Simulation summary

Task: estimate the hybrid DFT (HSE06) result for orthorhombic AlNdSrO4 (space group Cmcm, orthorhombic).
Answer: density 6.23 g/cm³ and energy above competing phases 8 meV/atom

Q: What does DFT (r2SCAN) give for tetragonal Al2MgSiN4 (space group I-42m, tetragonal)?
A: The density is 3.21 g/cm³, the energy above competing phases is 43 meV/atom and the cohesive energy is 5.55 eV/atom.

Task: estimate the DFT (PBEsol) result for triclinic Pd4Ge (space group P-1, triclinic).
Answer: density 11.36 g/cm³, energy above competing phases 22 meV/atom and states at Fermi level 0.52 per eV per atom

Task: estimate the r2SCAN+rVV10 result for TaRhP (space group Pnma).
Answer: density 12.48 g/cm³, energy above competing phases 23 meV/atom, cohesive energy 6.78 eV/atom and states at Fermi level 0.56 per eV per atom

Q: What does DFT (r2SCAN) give for CaPtCd2 (space group Cmcm)?
A: The density is 8.60 g/cm³, the energy above competing phases is -20 meV/atom, the cohesive energy is 3.10 eV/atom and the states at Fermi level is 0.48 per eV per atom.

Task: estimate the r2SCAN+rVV10 result for cubic Er4Sb3 (space group I-43d, cubic).
Answer: density 9.33 g/cm³, energy above competing phases 44 meV/atom and states at Fermi level 0.88 per eV per atom

Q: What does DFT (r2SCAN) give for orthorhombic Pd3CaSr2O6 (space group Fmmm, orthorhombic)?
A: The density is 5.95 g/cm³, the energy above competing phases is 85 meV/atom and the cohesive energy is 4.74 eV/atom.

Q: What does DFT (r2SCAN) give for orthorhombic AlPd4Sb (space group Pnma, orthorhombic)?
A: The density is 9.86 g/cm³, the energy above competing phases is 17 meV/atom, the cohesive energy is 4.39 eV/atom and the states at Fermi level is 0.20 per eV per atom.

Task: estimate the DFT (r2SCAN) result for breathing pyrochlore Cr4GaCuS8.
Answer: density 4.04 g/cm³, energy above competing phases -46 meV/atom and cohesive energy 4.16 eV/atom

Q: What does r2SCANh give for Zn8Al15BO32 (space group R-3m)?
A: The density is 4.67 g/cm³ and the energy above competing phases is 72 meV/atom.

Task: estimate the r2SCAN+rVV10 result for tetragonal GaHg2AgS4 (space group I-42m, tetragonal).
Answer: density 6.29 g/cm³, energy above competing phases 24 meV/atom and cohesive energy 2.91 eV/atom

In experiments on SnAg2BaS4 (I222), the density is 5.003 g/cm³ (orthorhombic, single crystal, X-ray density).
Q: What does DFT (r2SCAN) give for orthorhombic SnAg2BaS4 (space group I222, orthorhombic)?
A: The density is 4.90 g/cm³, the energy above competing phases is -44 meV/atom and the cohesive energy is 3.79 eV/atom.

Q: What does DFT (r2SCAN) give for olivine-type Mg2GeSe4?
A: The density is 4.32 g/cm³, the energy above competing phases is -15 meV/atom and the cohesive energy is 3.48 eV/atom.

Q: What does DFT (r2SCAN) give for triclinic FeLaGe (space group P-1, triclinic)?
A: The density is 6.63 g/cm³, the energy above competing phases is 205 meV/atom, the cohesive energy is 4.58 eV/atom and the states at Fermi level is 0.51 per eV per atom.

Q: What does r2SCAN+rVV10 give for monoclinic TaSe3 (space group P2_1/m, monoclinic)?
A: The density is 7.94 g/cm³, the energy above competing phases is -52 meV/atom, the cohesive energy is 4.87 eV/atom and the states at Fermi level is 0.15 per eV per atom.

Q: What does DFT (r2SCAN) give for tetragonal Ca27SeO53 (space group I4mm, tetragonal)?
A: The density is 3.26 g/cm³, the energy above competing phases is 161 meV/atom and the cohesive energy is 4.64 eV/atom.

Task: estimate the DFT (r2SCAN) result for cubic Ga7InAs8 (space group F-43m, cubic).
Answer: density 5.32 g/cm³, energy above competing phases 14 meV/atom and cohesive energy 3.26 eV/atom

Q: What does DFT (r2SCAN) give for triclinic BiN9 (space group P-1, triclinic)?
A: The density is 3.93 g/cm³, the energy above competing phases is 601 meV/atom and the cohesive energy is 3.95 eV/atom.

Task: estimate the DFT (r2SCAN) result for monoclinic PdLi2O3 (space group C2/m, monoclinic).
Answer: density 5.18 g/cm³, energy above competing phases -82 meV/atom and cohesive energy 4.07 eV/atom

Q: What does DFT (r2SCAN) give for sigma-IrTa2?
A: The density is 18.48 g/cm³, the energy above competing phases is -6 meV/atom, the cohesive energy is 8.26 eV/atom and the states at Fermi level is 0.63 per eV per atom.

Task: estimate the DFT (r2SCAN) result for monoclinic Al3Mn4 (space group C2/m, monoclinic).
Answer: density 4.94 g/cm³, energy above competing phases 112 meV/atom, cohesive energy 3.56 eV/atom and states at Fermi level 0.75 per eV per atom

When Co2SiO4 (Pnma) is measured, the density is 4.716 g/cm³ (olivine, 298 K, X-ray diffraction).
Q: What does DFT (r2SCAN) give for orthorhombic Co2SiO4 (space group Pnma, orthorhombic)?
A: The density is 4.77 g/cm³, the energy above competing phases is 55 meV/atom and the cohesive energy is 5.56 eV/atom.

Q: What does DFT (r2SCAN) give for AgCuZnSiTe4 (space group I-4)?
A: The density is 5.72 g/cm³, the energy above competing phases is 0 meV/atom and the cohesive energy is 2.98 eV/atom.

Task: estimate the DFT (r2SCAN) result for monoclinic SnRh2Ge (space group P2_1/c, monoclinic).
Answer: density 9.80 g/cm³, energy above competing phases -28 meV/atom, cohesive energy 5.06 eV/atom and states at Fermi level 0.43 per eV per atom